Relaxed structures from a DFT study of As on B's site next to C on As's site in BAs (F-43m)

They can include metastable forms, forms that only their symmetry keeps from distorting, and reference structures, such as a clean host or a free molecule. Many lattices were held, and may come from another functional. Learned potentials proposed many of the starting structures, and made any amorphous part.

A supercell with the defect (108 As, 107 B and 1 C atoms, charge -1), relaxed in r2SCAN:
216
Lattice="0 14.3535 0 -14.3535 0 0 0 0 14.3535" pbc="T T T"
B -11.937 2.405 0.02
B -7.183 2.387 0.001
B -2.448 2.446 0.013
B -9.56 4.792 0.002
B -4.812 4.812 0
B -0.003 4.783 0.003
B -2.391 7.179 0
B -9.575 14.345 0.005
As -13.149 10.808 1.117
As -10.83 13.153 1.126
As -8.379 1.188 1.192
As -3.603 1.21 1.198
As -10.747 3.604 1.199
As -5.993 3.595 1.194
As -1.211 3.605 1.21
As -13.158 5.981 1.196
As -8.369 5.991 1.192
As -3.599 5.994 1.196
As -10.762 8.377 1.182
As -5.984 8.38 1.188
As -1.19 8.371 1.189
As -8.383 10.767 1.182
As -3.589 10.757 1.185
As -5.982 13.158 1.193
As -1.261 13.083 1.261
As -13.05 1.345 1.375
B -11.962 9.599 2.348
B -9.605 11.968 2.35
B -11.928 0.014 2.424
B -7.18 0 2.389
B -2.393 0.025 2.392
B -9.564 2.392 2.394
B -4.796 2.4 2.397
B -0.013 2.444 2.446
B -11.96 4.79 2.395
B -7.181 4.79 2.393
B -2.401 4.802 2.401
B -9.571 7.182 2.387
B -4.789 7.188 2.392
B 0 7.179 2.391
B -7.18 9.58 2.382
B -2.386 9.57 2.385
B -14.338 11.943 2.39
B -4.777 11.965 2.383
As -10.742 1.196 3.61
As -5.99 1.197 3.592
As -1.198 1.21 3.603
As -13.162 3.622 3.621
As -8.374 3.589 3.591
As -3.594 3.595 3.594
As -10.765 5.984 3.588
As -5.982 5.984 3.588
As -1.197 5.994 3.599
As -13.153 8.389 3.567
As -8.371 8.378 3.58
As -3.586 8.382 3.586
As -10.771 10.771 3.568
As -5.977 10.772 3.579
As -1.185 10.756 3.588
As -13.152 13.162 3.581
As -8.391 13.156 3.568
As -3.587 13.165 3.586
B -14.351 0.001 4.785
B -9.555 0 4.797
B -4.787 0.005 4.787
B -11.961 2.394 4.792
B -7.181 2.393 4.791
B -2.397 2.4 4.796
B -9.572 4.783 4.787
B -4.788 4.79 4.788
B -0.001 4.812 4.811
B -11.961 7.184 4.777
B -7.177 7.18 4.782
B -2.392 7.188 4.789
B -14.346 9.567 4.783
B -9.57 9.573 4.77
B -4.78 9.578 4.78
B -11.96 11.963 4.778
B -7.18 11.965 4.769
B -2.383 11.965 4.777
As -13.156 1.194 5.987
As -8.371 1.19 5.993
As -3.592 1.197 5.99
As -10.768 3.584 5.992
As -5.983 3.589 5.983
As -1.194 3.595 5.993
As -13.157 5.992 5.996
As -8.373 5.979 5.98
As -3.588 5.984 5.982
As -10.762 8.371 5.97
As -5.975 8.376 5.975
As -1.188 8.38 5.984
As -13.152 10.764 5.979
As -8.369 10.764 5.967
As -3.579 10.772 5.977
As -10.763 13.155 5.981
As -5.981 13.157 5.981
As -1.193 13.158 5.982
B -2.389 0 7.18
B -9.577 2.382 7.189
B -4.791 2.393 7.181
B -0.001 2.387 7.183
B -11.964 4.772 7.191
B -7.18 4.782 7.18
B -2.393 4.79 7.181
B -14.348 7.187 7.181
B -9.57 7.171 7.174
B -4.782 7.18 7.177
B -11.954 9.561 7.167
B -7.171 9.569 7.171
B -2.382 9.58 7.18
B -14.348 11.96 7.178
B -9.562 11.953 7.166
B -4.769 11.965 7.18
B -11.963 14.346 7.181
B -7.179 14.348 7.179
As -10.772 1.178 8.39
As -5.993 1.19 8.371
As -1.192 1.188 8.379
As -13.161 3.563 8.397
As -8.379 3.579 8.379
As -3.591 3.589 8.374
As -10.766 5.966 8.376
As -5.98 5.979 8.373
As -1.192 5.991 8.369
As -13.149 8.369 8.374
As -8.367 8.364 8.366
As -3.58 8.379 8.371
As -10.752 10.75 8.354
As -5.967 10.764 8.369
As -1.182 10.767 8.383
As -13.153 13.146 8.379
As -8.374 13.144 8.374
As -3.568 13.157 8.391
B -11.94 11.932 9.546
B -4.797 0 9.555
B -11.975 2.341 9.617
B -7.189 2.382 9.576
B -2.394 2.392 9.564
B -9.578 4.767 9.577
B -4.787 4.783 9.572
B -0.002 4.792 9.56
B -11.956 7.163 9.566
B -7.174 7.171 9.57
B -2.387 7.183 9.571
B -14.336 9.565 9.564
B -9.56 9.557 9.559
B -4.77 9.574 9.57
B -7.166 11.953 9.562
B -2.35 11.969 9.606
B -9.577 14.332 9.577
B -0.005 14.345 9.575
As -3.611 1.196 10.742
As -1.199 3.604 10.747
As -13.169 1.107 10.838
As -8.39 1.179 10.772
As -10.779 3.562 10.779
As -5.993 3.585 10.767
As -13.157 5.971 10.767
As -8.376 5.966 10.765
As -3.589 5.986 10.765
As -10.754 8.351 10.754
As -5.97 8.371 10.762
As -1.181 8.377 10.762
As -8.354 10.75 10.752
As -13.125 10.751 10.753
As -3.568 10.771 10.771
As -10.763 13.11 10.764
As -5.981 13.155 10.763
As -1.126 13.154 10.831
B -2.425 0.014 11.928
B -0.021 2.406 11.937
B -11.937 9.546 11.937
B -9.546 11.932 11.94
B -9.617 2.342 11.975
B -4.793 2.395 11.96
B -11.97 4.767 11.97
B -7.191 4.772 11.964
B -2.396 4.791 11.96
B -14.348 7.175 11.961
B -9.567 7.163 11.956
B -4.777 7.185 11.961
B -7.167 9.561 11.954
B -2.348 9.599 11.962
B -4.778 11.963 11.96
B -7.181 14.346 11.962
B -14.064 12.04 12.07
B -12.07 14.043 12.071
C -12.885 12.823 12.887
As -1.378 1.349 13.049
As -13.148 8.372 13.148
As -8.374 8.369 13.149
As -10.752 10.751 13.126
As -1.117 10.809 13.149
As -10.837 1.107 13.169
As -5.987 1.194 13.155
As -13.168 3.566 13.168
As -8.397 3.563 13.161
As -3.623 3.624 13.161
As -10.768 5.971 13.157
As -5.997 5.993 13.157
As -1.196 5.981 13.158
As -3.567 8.389 13.153
As -5.979 10.764 13.152
As -8.379 13.146 13.153
As -3.581 13.162 13.152
B -12.069 12.04 14.064
As -14.071 14.183 14.068
B -11.961 7.175 14.348
B -7.181 7.187 14.348
B -9.564 9.565 14.336
B -4.783 9.568 14.346
B -2.39 11.943 14.338
B -7.178 11.96 14.348
B -4.785 0.001 14.351
B -14.351 9.564 14.352
